With dielectric-dependent r2SCAN hybrid on r2SCAN geometries, we obtain for the 90° Shockley partial dislocation on the basal plane in AlN (P6_3mc, hexagonal) (dislocation with 1/3⟨1-100⟩ Burgers vector on the (0001) slip plane, line parallel to ⟨11-20⟩, core configuration of lowest energy found, periodic dipoles with 14 Å between cores) (remark: not checked against measurements; a split core, whose energy depends on the cell) a total energy per unit length of dislocation line, E_core + Eel + ESF, Al/N core average of 1.644 eV/Å.